According to PET-OMAD-S (machine-learned potential), LaY3Al8 (space group P-4m2) has a formation energy from the elements of -0.51 eV/atom.
According to DFT-PBE, a (100) film of TiAl3 (about 10 Å thick, with Ga for the outermost Al) has a density of electronic states g(E) within roughly 0.2 eV on either side of the Fermi level of 0.722 states/eV per atom.
According to DFT-PBEsol, a substitutional hydrogen impurity at the oxygen site in rhombohedral Be$_{2}$KBO$_{3}$F$_{2}$ (space group R32) (1 in every 12 substituted) has a unit-cell parameter a of 4.365 Å, a unit-cell edge length c of 19.27 Å, a mean distance between the dopant and the closest atom of 1.246 Å and a relative variation of the volume per atom of 0.002 %.
At the DFT (LDA) level, a neutral magnesium-site vacancy (12-fold site) in C14 Mg$_{2}$Ca (36-atom supercell, Mg-rich conditions) (remark: doubtful: it includes the strain energy of another functional's geometry) shows an energy of formation of 0.99 eV.
At the DFT (r2SCAN) level, a neutral osmium-site vacancy in tetragonal Os$_{4}$RbCsO$_{12}$ (space group I$\bar{4}$m2) (36-atom cell, chemical potentials of the pure elements) (remark: doubtful: it includes the strain energy of another functional's geometry) shows an energy of formation of 3.94 eV.
According to HSE06@PBE, a sheet of trigonal BeCl$_{2}$ (space group P$\bar{3}$m1) (1L) has a calculated E$_{g}$^dir of 7.731 eV.
According to r2SCAN+D3(BJ), monoclinic TiHf$_{2}$S$_{3}$Se$_{3}$ (space group Cm) has a calculated E$_{g}$^dir of 0.556 eV.
At the r2SCAN+D3(BJ) level, a neutral selenium-site vacancy (site 2 of 4) in orthorhombic W$_{3}$NbSe$_{8}$ (space group Pmm2) (24-atom cell, chemical potentials of the pure elements) shows an energy of formation of 2.98 eV.
At the LAK level, monoclinic Sn$_{4}$Pb$_{2}$Se$_{3}$Te$_{3}$ (space group P2/m) shows a calculated largest energy gap near the Fermi level of 0.454 eV and a calculated HOMO-LUMO gap of 0.454 eV.
According to DFT-PBE, tetragonal ZrSiO$_{4}$ (100) (space group I$\bar{4}$m2) (film 3.7 angstroms in thickness) has an electron affinity χ of 3.78 eV.
According to SCAN, monoclinic Al$_{3}$Ag$_{2}$Co$_{2}$ (010) (space group Cm) (film 7.1 angstroms in thickness) (remark: doubtful: it includes the strain energy of another functional's geometry) has a specific surface energy of 1.90 J/m².
At the DFT-PBEsol level, Ag2NiSn (space group P4/nmm) shows a frequency of the lowest Γ-point optical mode (negative values denote imaginary frequencies) of 75.32 cm-1.
According to r2SCAN+D3(BJ), a substitutional tellurium impurity at the sulfur site (site 3 of 3) in trigonal ZrHfS$_{3}$Se (space group P3m1) (1 in every 12 substituted) has a calculated largest energy gap near the Fermi level of 0.451 eV and a calculated HOMO-LUMO gap of 0.451 eV.
According to PBE+D3, the K₄ZnP₂ (112̄0) surface (space group R3̄m) (14.2 Å thick) (remark: doubtful: it includes the strain energy of another functional's geometry) has a specific surface energy of 0.41 J/m².
At the DFT-PBE level, neutral antisite magnesium on the aluminum sublattice in cubic Al$_{2}$IrMg (space group Fm$\bar{3}$m) (32-atom cell, chemical potentials of the pure elements) shows an energy of formation of 0.38 eV.
According to DFT (r2SCAN), a neutral cadmium-site vacancy in hexagonal CdNaP (space group P6$_{3}$mc) (supercell of 24 atoms) has a mean outward NN displacement Δr around the defect of 0.031 Å and a maximum host-atom displacement of 0.204 Å.